Calculated properties

| Formula | Symmetry | System | Theory | Remark | Result |
|---|---|---|---|---|---|
| h-BN | P63/mmc | Si on B's site next to interstitial H, at the measured lattice, charge +1, spin 1/2, about Cs symmetry, nucleus: N with 2 B at 1.43 to 1.44 Å and 1 Si at 1.69 Å, 1.69 Å from the atom with the most spin, mean of 2 alike | PBEsol on HSE06 geometries | this charge is never the stable one | ¹⁴N isotropic hyperfine coupling constant 13.5 MHz; axial part b of the ¹⁴N hyperfine interaction (A∥ = a_iso + 2b) 2.96 MHz; CQ(¹⁴N) -1.27 MHz; site spin magnetisation (Voronoi-cell integration) 0.054 electrons |
| p(2×2) asymmetric-dimer reconstruction of clean Ge(100) | - | Cl atom (in Cl3Si; bonded to Si; one of 6 alike) of the adsorbed product of the step Si2Cl6 → SiCl3* + SiCl3* (SiCl3 = trichlorosilyl), surface concentration Γ = 0.78 nm⁻² | PBEsol ΔSCF on r2SCAN+rVV10 geometries | not checked against measurements; the product may have lower forms | ΔBE(Cl 2p3/2) vs. Cl bonded to Si in Si2Cl6(g) -2.18 eV |
| gas-phase dissociative electron attachment e⁻ + Hf(NHtBu)(OMe)3 → Hf(OMe)3⁻ + NHtBu | - | - | PBE0-D3(BJ)//ωB97X-D3(BJ) | not checked against measurements | 0 K thermochemical threshold energy 3.87 eV |
| sapphire (aluminium oxide) | - | Re(Al) defect, total spin moment of 3 μB in the +1 charge state and 2 μB in the 0 charge state | DFT-HSE06 | from an extrapolated curve; such barriers missed their lab check, and real ones can be far lower | classical electron capture barrier at charge +1 from the configuration coordinate diagram 1.31 eV |
| gaseous SeHPh | - | name: hydrido(phenyl)selenium | G0W0@ωB97X-D3(BJ)//ωB97X-D3(BJ) | - | EB of occupied level 7 (numbered from the HOMO, degenerate levels grouped) 14.1 eV; EB of occupied level 8 (numbered from the HOMO, degenerate levels grouped) 14.7 eV; EB of occupied level 9 (numbered from the HOMO, degenerate levels grouped) 15.6 eV; EB of occupied level 10 (numbered from the HOMO, degenerate levels grouped) 17.2 eV; EB of occupied level 11 (numbered from the HOMO, degenerate levels grouped) 19.3 eV; EB of occupied level 12 (numbered from the HOMO, degenerate levels grouped) 19.9 eV |
| α-cristobalite SiO2(101) with 4.9 single silanols per nm² | - | etch step (*CH2)2(*O)SiF + HF(g) + NH3(g) → (*CH2)2SiF2 + *OH + NH3(g) (HF breaking the Si-O back bond, with NH3 as the proton's relay; CH2 in place of two of the site's O neighbours), 1.63 nm² cell | transition-state theory on HSE06-D3(BJ)//r2SCAN+rVV10 with a ωB97M-V cluster correction | r2SCAN+rVV10 missed its lab check on barriers | log10 of the rate constant in s⁻¹ for reaction from the adsorbed state at 25 °C -17.6; log10 of the rate constant in s⁻¹ for reaction from the adsorbed state at 250 °C -5.5; log10 of the rate constant in s⁻¹ for reaction from the adsorbed state at 600 °C 0.8 |
| a regular O atom near the interface of Al2O3 on cation-terminated In0.5Ga0.5As(001) | - | 0.6 Å into the amorphous Al2O3 from interface 1, the upper cation-terminated (001) face of In0.5Ga0.5As against Al2O3, total charge +1, reaction: H in a bond of the channel → H on the interface's O | DFT-r2SCAN | one path at one site in one model; the bonds that change differ from those named; only H's modes are counted, with one too many at the saddle; not checked against measurements | zero-point energy of the transition state minus that of the reactant state, with hydrogen -0.001 eV; ZPE correction to the forward barrier (D) -0.001 eV; ZPE(transition state) − ZPE(final state) for hydrogen -0.108 eV; ZPE(transition state) − ZPE(final state) for deuterium -0.076 eV; reaction ZPE change, products minus reactants, with ¹H 0.107 eV; zero-point energy contribution to ΔE of reaction, with deuterium 0.075 eV |
| wurtzite GaN | P63mc | B on Ga's site next to O on N's site, charge +1, Cs symmetry, local vibrational mode: the 2nd highest of 10 | HSE06 at r2SCAN's lattice | - | mode frequency (harmonic) 930 cm⁻¹ |
| bare AlN (10-10) substrate | - | C atom (in C4H10AlO; bonded to 3 H and Al) of reacted AlMe2(OiPr) (split into C4H10AlO (on Al and N) and CH3 (on Al)), surface concentration Γ = 0.59 nm⁻² | PBEsol ΔSCF on r2SCAN+rVV10 geometries | not checked against measurements; other products may be lower | chemical shift of the carbon 1s binding energy relative to carbon bound to 3 H and Al in dimethylaluminium isopropoxide vapour -0.87 eV |
| zinc-blende BP | F-43m | Fe on B's site | r2SCAN with HSE06 band edges | unreliable, as a larger cell changes the relaxation energy greatly; this method missed its lab check on levels | lattice relaxation energy for electron capture by the +1 charge state 0.24 eV |
| an extra Pd atom in hydrogenated amorphous silicon nitride (SiN:H) with 20% H | - | mean over cells' lowest sites | r2SCAN+rVV10 on r2SCAN geometries | not checked against measurements; the glass is a bond-switching model; the guest binds to a flaw of the glass in some cells | (2+/+) CTL above the VBM 0.70 eV; (+/0) CTL above the VBM 1.04 eV; (0/-) CTL above the VBM 2.95 eV |
| single W atom adsorbed on a pseudomorphic Ru bilayer on Ir(111) | - | - | DFT-PBEsol | the same calculation in r2SCAN+rVV10 missed its lab check on metal adatoms; the added element's arrangement is assumed | E_ads (vs. isolated atom, negative = bound) -7.688 eV |